Calculated properties

r²SCAN predicts that a neutral iodine vacancy defect (Vac_I) (next to 6 Sr) in SrCaNI [P-6m2, No. 187] (32-atom cell) has an average outward displacement of the defect's nearest neighbors of -0.033 angstrom and a largest displacement of a host atom of 0.033 angstrom.
r²SCAN gives a neutral Sb-on-Zr antisite (8-fold site) in Zr5Sb3 [P63/mcm] (48-atom cell) an average outward displacement of the defect's nearest neighbors of 0.058 angstrom and a largest displacement of a host atom of 0.143 angstrom.
r²SCAN gives a neutral C-on-N antisite (site 3 of 4) in Hf2Zr5C3N4 [Cm] (42-atom cell) an average outward displacement of the defect's nearest neighbors of -0.018 angstrom and a largest displacement of a host atom of 0.031 angstrom.
r²SCAN gives a neutral tin-on-tellurium antisite defect (Sn_Te) (next to 2 Mg, 3 Pb and 1 Sn) in MgPb3Sn2Te6 [P-1, No. 2] (36-atom cell) an average outward displacement of the defect's nearest neighbors of -0.087 angstrom and a largest displacement of a host atom of 0.400 angstrom.
PBEsol predicts that a neutral silicon vacancy defect (Vac_Si) (next to 2 Ge and 2 Si) in ordered Si0.5Ge0.25Sn0.25 [Pmm2, No. 25] (under +1.5% of biaxial strain in the (001) plane ({001} on the underlying tetragonal axes), 32-atom cell) has an average outward displacement of the defect's nearest neighbors of -0.345 angstrom and a largest displacement of a host atom of 0.511 angstrom.
PBEsol predicts that a neutral aluminum-on-gold antisite defect (Al_Au) in Au4Al [I4/m, No. 87] (25-atom cell) has an average outward displacement of the defect's nearest neighbors of -0.039 angstrom and a largest displacement of a host atom of 0.182 angstrom.
r²SCAN predicts that a neutral mercury-on-zinc antisite defect (Hg_Zn) (site 2 of 2) in ordered Cd0.4Hg0.2Zn0.4S [Cm, No. 8] (30-atom cell) has an average outward displacement of the defect's nearest neighbors of 0.190 angstrom and a largest displacement of a host atom of 0.198 angstrom.
r²SCAN predicts that a neutral carbon vacancy defect (Vac_C) in Ti3PtC2 [P6_3/mmc, No. 194] (48-atom cell) has an average outward displacement of the defect's nearest neighbors of 0.067 angstrom and a largest displacement of a host atom of 0.072 angstrom.
r²SCAN gives a neutral tin vacancy defect (Vac_Sn) in Ca6Sn2O [Fm-3m, No. 225] (36-atom cell) an average outward displacement of the defect's nearest neighbors of 0.056 angstrom and a largest displacement of a host atom of 0.056 angstrom.
r²SCAN gives a neutral Cs-on-Ag antisite in Cs2AgAs [Cmcm] (32-atom cell) an average outward displacement of the defect's nearest neighbors of 0.365 angstrom and a largest displacement of a host atom of 0.439 angstrom.
r²SCAN gives a neutral O vacancy (site 2 of 3) in RhPO5 [C2/c] (28-atom cell) an average outward displacement of the defect's nearest neighbors of 1.307 angstrom and a largest displacement of a host atom of 1.338 angstrom.
r²SCAN predicts that a neutral Zr vacancy in ZrCuSi2 [P4/nmm] (32-atom cell) has an average outward displacement of the defect's nearest neighbors of -0.042 angstrom and a largest displacement of a host atom of 0.087 angstrom.
r²SCAN predicts that a neutral Al vacancy (site 2 of 5) in Sc2InAl5N8 [Pm] (32-atom cell) has an average outward displacement of the defect's nearest neighbors of 0.225 angstrom and a largest displacement of a host atom of 0.251 angstrom.
r²SCAN gives a neutral Pd vacancy (site 2 of 4) in LaPd9In2 [P4/mmm] (24-atom cell) an average outward displacement of the defect's nearest neighbors of -0.033 angstrom and a largest displacement of a host atom of 0.058 angstrom.
r²SCAN gives a neutral lanthanum vacancy defect (Vac_La) (next to 18 Pt) in LaPt4Ni [P-31m, No. 162] (36-atom cell) an average outward displacement of the defect's nearest neighbors of -0.028 angstrom and a largest displacement of a host atom of 0.115 angstrom.
r²SCAN gives a neutral palladium vacancy defect (Vac_Pd) (site 1 of 4) in Pd7Cu3 [C2/m, No. 12] (30-atom cell) an average outward displacement of the defect's nearest neighbors of -0.047 angstrom and a largest displacement of a host atom of 0.112 angstrom.
r²SCAN predicts that a neutral scandium vacancy defect (Vac_Sc) in Li2ScMnSe4 [P2/m, No. 10] (32-atom cell) has an average outward displacement of the defect's nearest neighbors of 0.028 angstrom and a largest displacement of a host atom of 0.187 angstrom.
r²SCAN predicts that a neutral N vacancy in Ti3AlCN [P-3m1] (48-atom cell) has an average outward displacement of the defect's nearest neighbors of 0.058 angstrom and a largest displacement of a host atom of 0.062 angstrom.
r²SCAN predicts that a neutral magnesium vacancy defect (Vac_Mg) (site 5 of 5) in Mg15Si [P-6m2, No. 187] (48-atom cell) has an average outward displacement of the defect's nearest neighbors of -0.040 angstrom and a largest displacement of a host atom of 0.183 angstrom.
r²SCAN gives a neutral Ir vacancy (4-fold site) in Y4Ir7Ge6 [Im-3m] (34-atom cell) an average outward displacement of the defect's nearest neighbors of 0.001 angstrom and a largest displacement of a host atom of 0.047 angstrom.
r²SCAN gives a neutral aluminum vacancy defect (Vac_Al) (next to 8 Al and 4 Ta) in Ta4Al5 [I4/mmm, No. 139] (27-atom cell) an average outward displacement of the defect's nearest neighbors of -0.032 angstrom and a largest displacement of a host atom of 0.051 angstrom.
r²SCAN predicts that a neutral As vacancy in Ga2PAs [P21/m] (32-atom cell) has an average outward displacement of the defect's nearest neighbors of -0.142 angstrom and a largest displacement of a host atom of 0.336 angstrom.
PBEsol predicts that a neutral cobalt vacancy defect (Vac_Co) (site 2 of 5) in FeCo14Ge [P4/mmm, No. 123] (32-atom cell) has an average outward displacement of the defect's nearest neighbors of -0.031 angstrom and a largest displacement of a host atom of 0.034 angstrom.
r²SCAN predicts that a neutral aluminum-on-yttrium antisite defect (Al_Y) in YNi4Al [Cmmm, No. 65] (36-atom cell) has an average outward displacement of the defect's nearest neighbors of -0.063 angstrom and a largest displacement of a host atom of 0.251 angstrom.